r2SCAN run on LaPtNbO6 in P21/c finished: heat of formation = -2.38 eV atom⁻¹
r2SCAN run on IrCo₁₉Y₄ in Amm2 finished: heat of formation = -0.11 eV atom⁻¹
r²SCAN+rVV10 run on InMg₄PSe₄ in Pmc2₁ finished: heat of formation = -1.23 eV atom⁻¹
r²SCAN+rVV10 run on ordered Sn₀.₇₅Ge₀.₂₅Te in R3m finished: heat of formation = -0.21 eV atom⁻¹